First-principles data

| Crystal | Space group | Theory | Result |
|---|---|---|---|
| lithium hexafluorosilicate (Li$_2$SiF$_6$) | P312 | an optimally tuned hybrid (PBE-based) | calculated difference between the minimum direct gap and the fundamental gap with the optimally tuned hybrid functional 0.13 eV; tuned percentage of short-range HF exchange 47.7 %; second central moment of the Wannier function used in the tuning procedure 0.54 Å² |
| cubic cesium hexaiodotitanate | Fm-3m | an optimally tuned hybrid (PBE-based, with a spin-orbit correction) | calculated difference between the minimum direct gap and the fundamental gap with the optimally tuned hybrid functional 0.05 eV |
| Cl$_2$Cs$_2$I$_2$Sr | I4/mmm | an optimally tuned hybrid (PBE-based, with a spin-orbit correction) | calculated difference between the minimum direct gap and the fundamental gap with the optimally tuned hybrid functional 0.00 eV |
| BiLuO$_8$Ta$_2$ | P2 | an optimally tuned hybrid (PBE-based, with a spin-orbit correction) | calculated difference between the minimum direct gap and the fundamental gap with the optimally tuned hybrid functional 0.13 eV |
| lithium thiogallate (LiGaS$_2$) | I$\bar{4}$2d | an optimally tuned hybrid (PBE-based, with a spin-orbit correction) | calculated difference between the minimum direct gap and the fundamental gap with the optimally tuned hybrid functional 0.00 eV |
| LaOPZn | P4/nmm | an optimally tuned hybrid (PBE-based, with a spin-orbit correction) | calculated difference between the minimum direct gap and the fundamental gap with the optimally tuned hybrid functional 0.00 eV |
| Ga$_4$Hg$_3$Se$_9$ | C2 | an optimally tuned hybrid (PBE-based, with a spin-orbit correction) | calculated difference between the minimum direct gap and the fundamental gap with the optimally tuned hybrid functional 0.00 eV |
| Ca$_3$O$_8$Ta$_2$ | P1 | an optimally tuned hybrid (PBE-based, with a spin-orbit correction) | calculated difference between the minimum direct gap and the fundamental gap with the optimally tuned hybrid functional 0.02 eV |
| NaAlSiS4 | I-4 | an optimally tuned hybrid (PBE-based) | calculated difference between the minimum direct gap and the fundamental gap with the optimally tuned hybrid functional 0.04 eV; tuned percentage of short-range HF exchange 36.9 %; second central moment of the Wannier function used in the tuning procedure 1.89 Å² |
| Mg4H(BH4)7 | C2 | an optimally tuned hybrid (PBE-based) | calculated difference between the minimum direct gap and the fundamental gap with the optimally tuned hybrid functional 0.16 eV; tuned percentage of short-range HF exchange 53.7 %; second central moment of the Wannier function used in the tuning procedure 4.65 Å² |
| spinel CdS$_4$Sc$_2$ | - | an optimally tuned hybrid (PBE-based, with a spin-orbit correction) | calculated difference between the minimum direct gap and the fundamental gap with the optimally tuned hybrid functional 0.00 eV |
| double perovskite O$_6$SbSr$_2$Y | - | an optimally tuned hybrid (PBE-based, with a spin-orbit correction) | calculated difference between the minimum direct gap and the fundamental gap with the optimally tuned hybrid functional 0.07 eV |
| ordered Rb$_{0.5}$K$_{0.5}$O | Imm2 | an optimally tuned hybrid (PBE-based, with a spin-orbit correction) | calculated difference between the minimum direct gap and the fundamental gap with the optimally tuned hybrid functional 0.10 eV |
| CaF$_2$·5H$_2$O | P1 | an optimally tuned hybrid (PBE-based) | calculated difference between the minimum direct gap and the fundamental gap with the optimally tuned hybrid functional 0.18 eV; tuned percentage of short-range HF exchange 42.9 %; second central moment of the Wannier function used in the tuning procedure 1.24 Å² |
| AsNaTe$_2$ | Cc | an optimally tuned hybrid (PBE-based, with a spin-orbit correction) | calculated difference between the minimum direct gap and the fundamental gap with the optimally tuned hybrid functional 0.40 eV |
| silver sulfide (Ag$_2$S) | Cmcm | an optimally tuned hybrid (PBE-based, with a spin-orbit correction) | calculated difference between the minimum direct gap and the fundamental gap with the optimally tuned hybrid functional 0.38 eV |
| double perovskite cesium sodium yttrium chloride | - | an optimally tuned hybrid (PBE-based, with a spin-orbit correction) | calculated difference between the minimum direct gap and the fundamental gap with the optimally tuned hybrid functional 0.00 eV |
| Ba$_5$Bi$_2$Cl$_2$O$_9$ | R32 | an optimally tuned hybrid (PBE-based, with a spin-orbit correction) | calculated difference between the minimum direct gap and the fundamental gap with the optimally tuned hybrid functional 0.03 eV |
| Sr(N3)2 | I422 | an optimally tuned hybrid (PBE-based, with a spin-orbit correction) | calculated difference between the minimum direct gap and the fundamental gap with the optimally tuned hybrid functional 0.00 eV |
| AgP$_2$RhSe$_6$ | P$\bar{3}$1c | an optimally tuned hybrid (PBE-based, with a spin-orbit correction) | calculated difference between the minimum direct gap and the fundamental gap with the optimally tuned hybrid functional 0.08 eV |
| Rb$_2$Te$_2$ | P2/m | an optimally tuned hybrid (PBE-based, with a spin-orbit correction) | calculated difference between the minimum direct gap and the fundamental gap with the optimally tuned hybrid functional 0.07 eV |
| BiHfO3Br | P4/nmm | an optimally tuned hybrid (PBE-based, with a spin-orbit correction) | calculated difference between the minimum direct gap and the fundamental gap with the optimally tuned hybrid functional 0.54 eV |
| Cu$_3$Li$_3$O$_8$V$_2$ | Pm | an optimally tuned hybrid (PBE-based, with a spin-orbit correction) | calculated difference between the minimum direct gap and the fundamental gap with the optimally tuned hybrid functional 0.00 eV |
| Hg$_2$Se$_4$Sn | I$\bar{4}$ | an optimally tuned hybrid (PBE-based, with a spin-orbit correction) | calculated difference between the minimum direct gap and the fundamental gap with the optimally tuned hybrid functional 0.00 eV |